First-principles data

BaSrZn [P4/mmm, no. 123] by HSE06 → calculated electronic band gap 0.00 eV